{"formula": "Sc2PaIO8", "sg": "Cmmm, orthorhombic", "xc": "r2SCAN shifted to the HSE06 gap", "RI at 589 nm (along a)": 2.43, "refractive index along the b axis at 589 nm": 2.21, "index of refraction along c at a wavelength of 589 nm": 2.45}
{"formula": "CePaMoO6", "sg": "P-31c, trigonal", "xc": "r2SCAN+U shifted to the HSE06 gap", "ordinary refractive index at 589 nm": 1.50, "index of refraction along c at a wavelength of 589 nm": 1.12}
{"formula": "GePTe", "sg": "Pnna, orthorhombic", "xc": "r2SCAN+rVV10 shifted to the HSE06 gap", "RI at 589 nm (along a)": 3.84, "refractive index along the b axis at 589 nm": 3.87, "index of refraction along c at a wavelength of 589 nm": 3.52}
{"formula": "Rb2AcUS4", "sg": "P2/m, monoclinic", "xc": "r2SCAN+rVV10 shifted to the HSE06 gap", "refractive index along the b axis at 589 nm": 1.88, "real part of the refractive index at 589 nm with the electric field 3° off the a axis": 1.98, "n(589 nm) nearly ⊥ ab": 2.08}
{"formula": "RbTaS3", "sg": "P21/m, monoclinic", "xc": "r2SCAN+rVV10 shifted to the HSE06 gap", "n(589 nm) nearly ⊥ ab": 2.48, "real part of the refractive index at 589 nm with the electric field 5° off the a axis": 2.55, "refractive index along the b axis at 589 nm": 3.37}
{"formula": "BiZrCl2", "sg": "P-1, triclinic", "xc": "r2SCAN shifted to the HSE06 gap + SOC", "RI at 589 nm (along a)": 3.31, "refractive index n for 589 nm light polarised at 34° to the c axis": 2.53, "principal refractive index at 589 nm (45° from b)": 3.03}
{"formula": "Cu2Pt3O8", "sg": "P-1, triclinic", "xc": "r2SCAN shifted to the HSE06 gap", "refractive index n for 589 nm light polarised at 19° to the c axis": 2.90, "real part of the refractive index at 589 nm with the electric field 25° off the a axis": 3.02, "principal refractive index at 589 nm (36° from b)": 3.29}
{"formula": "silver bismuth sulfide", "sg": "C2/c, monoclinic", "xc": "r2SCAN shifted to the HSE06 gap + SOC", "RI at 589 nm (along a)": 4.23, "refractive index along the b axis at 589 nm": 4.31, "refractive index along c* at a wavelength of 589 nm": 4.82}